{"formula": "AuAlGeSe4", "sg": "I-4", "xc": "DFT-PBEsol", "energy of formation [eV per atom]": -0.38}
{"formula": "Fe2NiPb", "sg": "P4/mmm", "xc": "MS1", "energy of formation [eV per atom]": 0.24}
{"formula": "Mn3Co4Al", "sg": "Cmmm", "case": "Cmmm order with 33% unlike pairs", "xc": "DFT-PBEsol", "net moment [μB per atom]": 1.50}
{"formula": "LaYCN2O2", "sg": "P3m1", "xc": "DFT-r2SCAN", "remark": "doubtful", "hole mass (harmonic mean over directions) [m_e]": 2.116}